First-principles data

With PBEsol on rescaled r²SCAN geometries, we obtain for a free-standing 0.6 nm diameter [100] nanowire of CuAl2 (I4/mcm) (12 atoms per repeat, as Al8Cu4, 300 K, current along the wire) (remark: not checked against measurements; partly reconstructed from the ideal cut) a ballistic conductance of 3.62 G₀, a ballistic conductance per cross-sectional area of 0.970 ×10¹⁵ S/m², a ratio to the bulk's ballistic conductance per area of 1.02 and a ratio to the bulk's conductivity (at the same constant relaxation time) of 0.645.
With PBEsol on rescaled r²SCAN geometries, we obtain for a free-standing 0.57 nm diameter [100] nanowire of Mo2N (I41/amd) (9 atoms per repeat, as Mo6N3, 300 K, current along the wire) (remark: not checked against measurements; partly reconstructed from the ideal cut; gapped, so only thermal carriers conduct and the value is very unsure) a ballistic conductance of 0.0871 G₀, a ballistic conductance per cross-sectional area of 0.0270 ×10¹⁵ S/m², a ratio to the bulk's ballistic conductance per area of 0.0283 and a ratio to the bulk's conductivity (at the same constant relaxation time) of 0.0075.
Calculations on an unsupported nanowire of diameter 0.48 nm with its axis along [100], made of Mo3Al (Pm-3n) (longitudinal transport at 300 K, one 6-atom Al2Mo4 unit per period) with PBEsol on rescaled r²SCAN geometries (remark: not checked against measurements) yield a ballistic conductance of 3.97 G₀, a ballistic conductance per cross-sectional area of 1.70 ×10¹⁵ S/m², a ratio to the bulk's ballistic conductance per area of 3.05 and a ratio to the bulk's conductivity (at the same constant relaxation time) of 4.67.
With PBEsol on rescaled r²SCAN geometries, we obtain for an unsupported nanowire of diameter 0.79 nm with its axis along [0001], made of Pd2Si (P-62m) (longitudinal transport at 300 K, one 12-atom Pd8Si4 unit per period) (remark: not checked against measurements; very sensitive to the Fermi level) a ballistic conductance (Fermi level shifted by -0.2 eV) of 1.73 G₀, a ballistic conductance (Fermi level shifted by -0.1 eV) of 3.14 G₀, a ballistic conductance (Fermi level shifted by +0.1 eV) of 1.36 G₀ and a ballistic conductance (Fermi level shifted by +0.2 eV) of 1.02 G₀.
With r2SCAN, we obtain for an unsupported nanowire of diameter 0.59 nm with its axis along [100], made of TiN (Fm-3m) (longitudinal transport at 300 K, one 12-atom Ti6N6 unit per period) (remark: not checked against measurements) a ballistic conductance of 4.96 G₀, a ballistic conductance per cross-sectional area of 1.43 ×10¹⁵ S/m², a ratio to the bulk's ballistic conductance per area of 1.27 and a ratio to the bulk's conductivity (at the same constant relaxation time) of 0.965.
Calculations on an unsupported nanowire of diameter 0.59 nm with its axis along [100], made of IrAl (Pm-3m) (longitudinal transport at 300 K, one 6-atom Al3Ir3 unit per period) with RPBE on rescaled r²SCAN geometries (remark: not checked against measurements; functionals differ widely on its moments; its moments gain little, and may vanish with more k-points) yield a ballistic conductance of 4.10 G₀, a ballistic conductance per cross-sectional area of 1.15 ×10¹⁵ S/m², a ratio to the bulk's ballistic conductance per area of 3.34, a ratio to the bulk's conductivity (at the same constant relaxation time) of 2.23 and a share of the ballistic conductance in the majority spin channel of 50 %.
Calculations on an unsupported nanowire of diameter 0.58 nm with its axis along [100], made of RhAl (Pm-3m) (longitudinal transport at 300 K, one 6-atom Al3Rh3 unit per period) with PBEsol + non-self-consistent spin-orbit coupling on rescaled r²SCAN geometries (remark: not checked against measurements) yield a ballistic conductance (Fermi level shifted by -0.2 eV) of 3.82 G₀, a ballistic conductance (Fermi level shifted by -0.1 eV) of 3.10 G₀, a ballistic conductance (Fermi level shifted by +0.1 eV) of 3.73 G₀ and a ballistic conductance (Fermi level shifted by +0.2 eV) of 3.07 G₀.
With r2SCAN, we obtain for a free-standing 0.93 nm diameter [111] nanowire of Al3Sc (Pm-3m) (28 atoms per repeat, as Al21Sc7, 300 K, current along the wire) (remark: not checked against measurements; magnetic here, unlike the bulk, perhaps spuriously; another spin state competes; the k-mesh may miscount a channel) a ballistic conductance of 2.11 G₀, a ballistic conductance per cross-sectional area of 0.242 ×10¹⁵ S/m², a ratio to the bulk's ballistic conductance per area of 0.443, a ratio to the bulk's conductivity (at the same constant relaxation time) of 0.134 and a share of the ballistic conductance in the majority spin channel of 49 %.
With RPBE on rescaled r²SCAN geometries, we obtain for a free-standing 0.84 nm diameter [2-1-10] nanowire of NbSi2 (P6222) (18 atoms per repeat, as Nb6Si12, 300 K, current along the wire) (remark: not checked against measurements; partly reconstructed from the ideal cut) a ballistic conductance (Fermi level shifted by -0.2 eV) of 3.68 G₀, a ballistic conductance (Fermi level shifted by -0.1 eV) of 4.53 G₀, a ballistic conductance (Fermi level shifted by +0.1 eV) of 2.30 G₀ and a ballistic conductance (Fermi level shifted by +0.2 eV) of 3.42 G₀.
Calculations on an unsupported nanowire of diameter 1.64 nm with its axis along [111], made of Mo (Im-3m) (longitudinal transport at 300 K, 37 atoms per period) with PBEsol on rescaled r²SCAN geometries (remark: not checked against measurements; the k-mesh may miscount a channel) yield a ballistic conductance of 36.8 G₀, a ballistic conductance per cross-sectional area of 1.36 ×10¹⁵ S/m², a ratio to the bulk's ballistic conductance per area of 1.06 and a ratio to the bulk's conductivity (at the same constant relaxation time) of 0.739.
With RPBE on rescaled r²SCAN geometries, we obtain for an unsupported nanowire of diameter 2.66 nm with its axis along [110], made of Al (Fm-3m) (longitudinal transport at 300 K, 99 atoms per period) (remark: not checked against measurements; the k-mesh may miscount a channel) a ballistic conductance (Fermi level shifted by -0.2 eV) of 77.8 G₀, a ballistic conductance (Fermi level shifted by -0.1 eV) of 70.4 G₀, a ballistic conductance (Fermi level shifted by +0.1 eV) of 73.2 G₀ and a ballistic conductance (Fermi level shifted by +0.2 eV) of 72.4 G₀.
Calculations on a free-standing 0.47 nm diameter [110] nanowire of TiAl (P4/mmm) (indices of the four-atom cell, 3 atoms per repeat, as Al2Ti, 300 K, current along the wire) with RPBE on rescaled r²SCAN geometries (remark: not checked against measurements; the relaxation wasn't fully converged) yield a ballistic conductance (Fermi level shifted by -0.2 eV) of 2.93 G₀, a ballistic conductance (Fermi level shifted by -0.1 eV) of 2.53 G₀, a ballistic conductance (Fermi level shifted by +0.1 eV) of 3.22 G₀ and a ballistic conductance (Fermi level shifted by +0.2 eV) of 3.50 G₀.
Calculations on an unsupported nanowire of diameter 0.86 nm with its axis along [110], made of NiAl (Pm-3m) (longitudinal transport at 300 K, one 20-atom Al10Ni10 unit per period) with r2SCAN (remark: not checked against measurements) yield a ballistic conductance of 5.26 G₀, a ballistic conductance per cross-sectional area of 0.703 ×10¹⁵ S/m², a ratio to the bulk's ballistic conductance per area of 0.684 and a ratio to the bulk's conductivity (at the same constant relaxation time) of 0.395.
With PBEsol on rescaled r²SCAN geometries, we obtain for an unsupported nanowire of diameter 0.48 nm with its axis along [2-1-10], made of MoP (P-6m2) (longitudinal transport at 300 K, one 4-atom Mo2P2 unit per period) (remark: not checked against measurements) a ballistic conductance (Fermi level shifted by -0.2 eV) of 1.31 G₀, a ballistic conductance (Fermi level shifted by -0.1 eV) of 2.62 G₀, a ballistic conductance (Fermi level shifted by +0.1 eV) of 2.00 G₀ and a ballistic conductance (Fermi level shifted by +0.2 eV) of 2.00 G₀.
Calculations on a free-standing 0.48 nm diameter [100] nanowire of RuAl (Pm-3m) (4 atoms per repeat, as Al2Ru2, 300 K, current along the wire) with r2SCAN (remark: not checked against measurements; a lower magnetic state may have been missed) yield a ballistic conductance of 3.91 G₀, a ballistic conductance per cross-sectional area of 1.70 ×10¹⁵ S/m², a ratio to the bulk's ballistic conductance per area of 1.34 and a ratio to the bulk's conductivity (at the same constant relaxation time) of 1.13.
Calculations on an unsupported nanowire of diameter 0.48 nm with its axis along [10-10], made of Os (P63/mmc) (longitudinal transport at 300 K, 6 atoms per period) with r2SCAN (remark: not checked against measurements; magnetic here, unlike the bulk, perhaps spuriously) yield a ballistic conductance (Fermi level shifted by -0.2 eV) of 2.99 G₀, a ballistic conductance (Fermi level shifted by -0.1 eV) of 2.92 G₀, a ballistic conductance (Fermi level shifted by +0.1 eV) of 2.18 G₀ and a ballistic conductance (Fermi level shifted by +0.2 eV) of 1.96 G₀.
With RPBE on rescaled r²SCAN geometries, we obtain for an unsupported nanowire of diameter 1.25 nm with its axis along [110], made of NbP (I41md) (longitudinal transport at 300 K, one 36-atom Nb18P18 unit per period) (remark: not checked against measurements; partly reconstructed from the ideal cut; functionals differ widely on its moments; its moments gain little, and may vanish with more k-points; the k-mesh may miscount a channel) a ballistic conductance of 2.32 G₀, a ballistic conductance per cross-sectional area of 0.146 ×10¹⁵ S/m², a ratio to the bulk's ballistic conductance per area of 2.13, a ratio to the bulk's conductivity (at the same constant relaxation time) of 0.695 and a share of the ballistic conductance in the majority spin channel of 64 %.
With PBEsol on rescaled r²SCAN geometries, we obtain for an unsupported nanowire of diameter 2.04 nm with its axis along [110], made of Ag (Fm-3m) (longitudinal transport at 300 K, 55 atoms per period) (remark: not checked against measurements; the k-mesh may miscount a channel) a ballistic conductance of 35.7 G₀, a ballistic conductance per cross-sectional area of 0.866 ×10¹⁵ S/m², a ratio to the bulk's ballistic conductance per area of 0.936 and a ratio to the bulk's conductivity (at the same constant relaxation time) of 0.787.
With PBEsol + non-self-consistent spin-orbit coupling on rescaled r²SCAN geometries, we obtain for an unsupported nanowire of diameter 0.8 nm with its axis along [110], made of W (Im-3m) (longitudinal transport at 300 K, 14 atoms per period) (remark: not checked against measurements; functionals differ widely on its moments; the k-mesh may miscount a channel) a ballistic conductance of 3.86 G₀, a ballistic conductance per cross-sectional area of 0.606 ×10¹⁵ S/m², a ratio to the bulk's ballistic conductance per area of 0.736 and a ratio to the bulk's conductivity (at the same constant relaxation time) of 0.174.
Calculations on an unsupported nanowire of diameter 0.64 nm with its axis along [111], made of CoAl (Pm-3m) (longitudinal transport at 300 K, one 14-atom Al7Co7 unit per period) with PBEsol (remark: not checked against measurements; a lower magnetic state may have been missed) yield a ballistic conductance of 3.09 G₀, a ballistic conductance per cross-sectional area of 0.744 ×10¹⁵ S/m², a ratio to the bulk's ballistic conductance per area of 1.69, a ratio to the bulk's conductivity (at the same constant relaxation time) of 1.26 and a share of the ballistic conductance in the majority spin channel of 48 %.
Calculations on a free-standing 1.57 nm diameter [110] nanowire of Cu (Fm-3m) (43 atoms per repeat, 300 K, current along the wire) with RPBE on rescaled r²SCAN geometries (remark: not checked against measurements) yield a ballistic conductance (Fermi level shifted by -0.2 eV) of 27.1 G₀, a ballistic conductance (Fermi level shifted by -0.1 eV) of 27.7 G₀, a ballistic conductance (Fermi level shifted by +0.1 eV) of 28.9 G₀ and a ballistic conductance (Fermi level shifted by +0.2 eV) of 29.4 G₀.
With RPBE on rescaled PBEsol geometries, we obtain for an unsupported nanowire of diameter 0.56 nm with its axis along [10-10], made of Co (P63/mmc) (longitudinal transport at 300 K, 10 atoms per period) (remark: not checked against measurements; a lower magnetic state may have been missed) a ballistic conductance (Fermi level shifted by -0.2 eV) of 2.94 G₀, a ballistic conductance (Fermi level shifted by -0.1 eV) of 3.81 G₀, a ballistic conductance (Fermi level shifted by +0.1 eV) of 4.69 G₀ and a ballistic conductance (Fermi level shifted by +0.2 eV) of 4.42 G₀.
Calculations on a free-standing 1.03 nm diameter [001] nanowire of WSi2 (I4/mmm) (48 atoms per repeat, as W16Si32, 300 K, current along the wire) with r2SCAN (remark: not checked against measurements) yield a ballistic conductance of 6.44 G₀, a ballistic conductance per cross-sectional area of 0.604 ×10¹⁵ S/m², a ratio to the bulk's ballistic conductance per area of 4.48 and a ratio to the bulk's conductivity (at the same constant relaxation time) of 2.51.
With PBEsol + non-self-consistent spin-orbit coupling on rescaled r²SCAN geometries, we obtain for an unsupported nanowire of diameter 0.79 nm with its axis along [100], made of Nb (Im-3m) (longitudinal transport at 300 K, 9 atoms per period) (remark: not checked against measurements; functionals differ widely on its moments; the k-mesh may miscount a channel; run without spin, though it may be magnetic) a ballistic conductance (Fermi level shifted by -0.2 eV) of 13.6 G₀, a ballistic conductance (Fermi level shifted by -0.1 eV) of 13.8 G₀, a ballistic conductance (Fermi level shifted by +0.1 eV) of 10.9 G₀ and a ballistic conductance (Fermi level shifted by +0.2 eV) of 7.71 G₀.